DFT results

the gas-phase dissociation SiH3(OCH2CF3) → SiH3 + OCH2CF3; CCSD(T)//ωB97X-D3(BJ) (remark: not checked against measurements); bond strength (BDE, 0 K) 4.81 eV
Ge(110) with adsorbed H covering the rest of the surface, band of the Ge-H stretch of GeH bonded to three Ge (2 modes per cell) at the reacting site before the step SiH3* → SiH* + H2(g) (at two bonded surface atoms (Ge-SiH3 and Ge-H)), 1.4 nm² cell; rev-vdW-DF2; harmonic freq. (intensity-weighted avg.) 1969 cm-1
tetragonal perovskite BaTiO₃, ruthenium at an interstitial site (Ruᵢ); r2SCAN with HSE06 band edges (remark: the perfect host is probably unstable at 0 K; a lower state may be missing; a charge may not be stable; such peaks were too low in GaN); PL peak position for radiative hole capture by the +2 charge state 1.03 eV
gas-phase reaction InMe(NH2)2 → In(NH2)2 + Me; a collision-limit estimate on CCSD(T)//PBE0-D3(BJ) (remark: not checked against measurements); upper limit of log10 k∞ (k∞ in s⁻¹) at 200 °C -11.9; upper limit of log10 k∞ (k∞ in s⁻¹) at 300 °C -6.7; upper limit of log10 k∞ (k∞ in s⁻¹) at 400 °C -3.1